Calculated properties

At the DFT (r2SCAN) level, an O atom (bonded to 1 In and 2 Zn; 3.04 Å from the defect) at an O vacancy holding two H (charge 0; as two H on metals; the missing O was bonded to 1 In, 1 Ga and 2 Zn; nearest metals In at 2.1 Å, Zn at 2.1 Å, Zn at 2.1 Å, Ga at 2.5 Å and Zn at 3.4 Å) in amorphous In-Ga-Zn oxide (In:Ga:Zn = 1:1:2) (remark: such values missed their lab check; a learned potential made the glass) shows a NQCC C_Q for ¹⁷O of 4.16 MHz and an electric-field-gradient (EFG) asymmetry η of 0.54. According to optB86b-vdW on r²SCAN geometries, Cd dissolved in hexagonal palladium silicide in P-62m (chemical potentials bounded by the elemental phases or spontaneous vacancy formation, competing compounds not considered) (remark: the same calculation in r2SCAN missed its lab check) has a Q (V_Pd mechanism, equilibrium, Pd-rich, from the most stable site) of 4.75 eV and a Si-rich equilibrium activation enthalpy of diffusion via V_Pd, with its most stable site as the zero of energy of 1.79 eV. According to DFT (r2SCAN), Zn diffusion along the coincidence interface of Ru(0001) with O-terminated α-quartz SiO2(0001) (matched at 13:4 surface cells, rotated by 13.9°, SiO2 strained by -0.9% and -0.9%) (remark: this method missed its lab check; an idealized interface; metastable, as the host can rebuild around the defect) has an E_seg relative to the most stable bulk Ru site (negative = bound) of -1.34 eV. According to DD-PBE0 on HSE06 geometries, the Vac_Al-Mg_Al complex in w-aluminum nitride (charge -1, spin 3/2, about Cs symmetry, nucleus: N with 3 Al at 1.84 Å, 3.23 Å from the atom with the most spin) has an isotropic ¹⁴N hfcc of 9.24 MHz, a dipolar hyperfine coupling T of ¹⁴N (A∥ = A_iso + 2T) of 5.51 MHz, a ¹⁴N nuclear quadrupole coupling constant of 2.04 MHz and a Voronoi spin population of the atom of 0.351 electrons. According to PW6B95-D3(BJ)//ωB97X-D3(BJ), the gas-phase reaction W(OH)Cl4 + H2O → W(OH)2Cl3 + HCl (remark: the same calculation in ωB97M-V missed its lab check on transition metals' reaction enthalpies; strong spin-orbit coupling is left out) has a ΔH of reaction at 298 K of -3.3 kJ/mol. At the hybrid DFT (HSE06) level, the Au_Al defect in α-alumina (charge -1, spin 1/2, about C1 symmetry, nucleus: Au with 6 O at 2.05 to 2.42 Å, part of the defect and with the most spin) (remark: transition-metal guests' couplings missed their lab check; the orbital term is left out, and may be large) shows a ¹⁹⁷Au Fermi contact term a_iso of -158 MHz and a ¹⁹⁷Au hyperfine anisotropy parameter (A∥ − a_iso)/2 of -26.8 MHz. According to r²SCAN ΔSCF, an O atom (neighbours Ga at 1.90 Å (which has 4 O), Zn at 1.99 Å (4 O), Zn at 2.15 Å (5 O), Zn at 2.21 Å (4 O); 2.55 Å from the defect) at an O vacancy (charge 0; the missing O was bonded to 2 Ga and 1 Zn; nearest metals Zn at 1.5 Å, Ga at 1.6 Å, Ga at 2.5 Å, Zn at 3.0 Å and Ga at 3.3 Å) in amorphous ternary oxide containing gallium and zinc in a mole ratio of 1 to 1 (remark: not checked against measurements; a learned potential made the glass) has a core-electron binding energy shift ΔCEBE of O 1s from the O mean in the defect-free film of 0.08 eV. At the r²SCAN+rVV10 level, a slab model of the tetragonal Hf0.5Zr0.5O2 (100) surface (P42/nmc, free-standing, 8 cation layers) (Miller indices w.r.t. a = 3.6, b = 3.6, c = 5.2 Å, alternating Hf/Zr planes, 1×(3O→2N) per face, 37 Å² cell) (remark: not checked against measurements; it may have no barrier to the lower form; only metastable) shows a CN_eff (cation layer 7 from the higher-E_vac side) of 6.7 and a CN_eff (cation layer 8 from the higher-E_vac side) of 4.8. At the hybrid DFT (HSE06) level, the Mg_Zn-Cu_Zn complex in wurtzite zinc oxide (charge 0, spin 1/2, about C1 symmetry, nucleus: O with 1 Cu at 1.89 Å and 3 Zn at 1.99 Å, 1.89 Å from the atom with the most spin) shows a Np↑ − Np↓ in the atom's PAW sphere of 0.079 electrons. At the HSE06 on r²SCAN geometries level, an O atom (bonded to 3 Zn; to 4 Zn without the defect; 3.45 Å from the defect) at an O vacancy holding two H (charge +2; as one H on metal and a hydroxyl; the missing O was bonded to 4 Zn; nearest metals Zn at 1.7 Å, Zn at 2.0 Å, Zn at 2.2 Å, Zn at 2.6 Å and In at 3.1 Å) in amorphous In-Zn oxide (In:Zn = 1:5) (remark: such values missed their lab check; a learned potential made the glass; includes a lasting rearrangement of the glass) shows a NQCC C_Q for ¹⁷O of 3.29 MHz. At the CCSD(T) with a fixed core hole on r²SCAN+rVV10 geometries level, an O atom (bonded to H and C) of gaseous propionic acid (EtCOOH) (molecule in vacuo) shows a XPS chemical shift of O 1s vs. O bonded to 2 H in H2O(g) of 0.21 eV. According to RPBE, NH2/c(2×2)-Cl/Cu(100), θ(Cl) = 0.5 ML in fourfold hollow sites (adsorbed as the whole molecule, 0.99 per square nanometre) (remark: not checked against measurements; a bond of the surface opens) has an adsorption energy, defined as E(adsorbate/surface) − E(surface) − E(free adsorbate) of -0.81 eV. According to CCSD(T)//ωB97X-D3(BJ), the gas-phase dissociative electron attachment e⁻ + Te(OH)(OtBu) → Te(OtBu)⁻ + OH (remark: not checked against measurements) has a thermodynamic threshold (T = 0 K) of 1.05 eV. According to rev-vdW-DF2, H2O adsorbed on Ir(111) precovered with 1.9 (Cp) per nm² (1.61 nm² cell) (remark: this method missed its lab check on clean surfaces; the layer rearranges into a lower form than its reference; the clean surface's cell may differ in width; it binds differently on the clean surface) has a coverage-induced change in adsorption energy from the clean surface (positive if weaker) of 0.13 eV. At the r²SCAN on HSE06 geometries level, the Ni_Ge defect in rutile germanium dioxide (charge -2, spin 1, about D2h symmetry, nucleus: Ni with 6 O at 1.99 to 2.01 Å, part of the defect and with the most spin) (remark: transition-metal guests' couplings missed their lab check; the orbital term is left out, and may be large) shows a ⁶¹Ni anisotropic hyperfine interaction constant b (A∥ = a + 2b) of -2.57 MHz. At the DFT (r2SCAN) level, the Mg_Ti defect in orthorhombic titanium disilicide in Cmcm (chemical potentials bounded by the elemental phases or spontaneous vacancy formation, competing compounds not considered) (remark: not checked against measurements) shows a solution energy of Mg under Ti-rich conditions, relative to bulk Mg of 2.76 eV and a solution energy of Mg under Si-rich conditions, relative to bulk Mg of 1.35 eV.